Computed values

rev-vdW-DF2 gives Co_4 on hydroxylated monoclinic HfO₂(1̄11) (2.3 terminal, 2.3 bridging OH per nm²) (putative global minimum, unreacted with the surface) (remark: the same calculation in r2SCAN+rVV10 missed its lab check; rests on an intact structure that is metastable against reacting with the surface) an energy required to detach a single atom from the cluster onto the bare surface as an isolated adatom of 1.13 eV.

DFT (PBEsol) gives 6-atom rhenium cluster on an unsupported MoS₂ monolayer with one out of 16 upper-layer S atoms missing (putative global minimum, unreacted with the surface) (remark: the same calculation in r2SCAN+rVV10 missed its lab check; each separated part has a vacancy of its own; rests on an intact structure that is metastable against reacting with the surface) an energy required to detach a single atom from the cluster onto the bare surface as an isolated adatom of 2.04 eV, a fragmentation energy into adsorbed clusters of 4 and 2 atoms of 2.17 eV and a fragmentation energy into adsorbed clusters of 3 and 3 atoms of 4.10 eV.

r²SCAN+rVV10 gives a 4-atom Sn cluster on the clean TiSi₂ (C54) (001) surface (putative global minimum, unreacted with the surface) (remark: this method missed its lab check; rests on an intact structure that is metastable against reacting with the surface; the thin slab distorts; the surface is metastable, as it has a lower form) an energy required to detach a single atom from the cluster onto the bare surface as an isolated adatom of -0.09 eV.

r²SCAN+rVV10 predicts that a 5-atom Sb cluster on α-cristobalite SiO2(101) with 2.4 OSiMe3 and 2.4 OH per nm² (lowest form found, unreacted with the surface) (remark: this method missed its lab check; an atom lies within the surface; may include a change of the surface itself; includes the cost of raising sunken adatoms to the surface) has an energy required to detach a single atom from the cluster onto the bare surface as an isolated adatom of 1.50 eV.

r²SCAN+rVV10 gives the Mg_4 cluster on the clean wurtzite ZnO(101̄0) surface (putative global minimum, unreacted with the surface) (remark: this method missed its lab check; a larger cell may hold a lower, longer shape; rests on an intact structure that is metastable against reacting with the surface; the flat form isn't level) an energy required to detach a single atom from the cluster onto the bare surface as an isolated adatom of -0.23 eV.

RPBE predicts that Bi_5 cluster on the clean ZrN(100) surface (putative global minimum, unreacted with the surface) (remark: the same calculation in r2SCAN+rVV10 missed its lab check; the program warned about an electronic state; the flat form isn't level) has an energy required to detach a single atom from the cluster onto the bare surface as an isolated adatom of -0.23 eV.

r²SCAN+rVV10 predicts that a 3-atom titanium cluster supported on bare β-Mo₂N(001) (putative global minimum, unreacted with the surface) (remark: this method missed its lab check; rests on an intact structure that is metastable against reacting with the surface; the slab's magnetism may be an artefact) has an energy required to detach a single atom from the cluster onto the bare surface as an isolated adatom of 0.77 eV.

RPBE gives a 3-atom silver cluster on oxygen-covered Mo(110) (1/2 monolayer, three-fold hollows, 2×1) (putative global minimum, unreacted with the surface) (remark: the same calculation in r2SCAN+rVV10 missed its lab check; rests on an intact structure that is metastable against reacting with the surface) an energy required to detach a single atom from the cluster onto the bare surface as an isolated adatom of 0.20 eV.

r²SCAN+rVV10 gives a 5-atom Nb cluster on bare tetragonal W2N(001), of the β-Mo2N type (lowest form found, unreacted with the surface) (remark: this method missed its lab check; rests on an intact structure that is metastable against reacting with the surface; the program warned about an electronic state; the slab's magnetism may be an artefact; the surface is metastable, as it has a lower form) an energy required to detach a single atom from the cluster onto the bare surface as an isolated adatom of 0.75 eV.

r²SCAN+rVV10 predicts that a 5-atom Nb cluster on TiN(111) terminated by a complete O layer at the positions of the next N layer (putative global minimum, unreacted with the surface) (remark: this method missed its lab check; a larger cell may hold a lower, longer shape; rests on an intact structure that is metastable against reacting with the surface; an idealized termination) has an energy required to detach a single atom from the cluster onto the bare surface as an isolated adatom of -0.11 eV.

DFT (PBEsol) gives a 4-atom In cluster on β-Si3N4(10-10) with 4.5 NH2 and 4.5 NH per nm² (lowest form found, unreacted with the surface) (remark: the same calculation in r2SCAN+rVV10 missed its lab check; may include a change of the surface itself) an energy required to detach a single atom from the cluster onto the bare surface as an isolated adatom of 1.79 eV.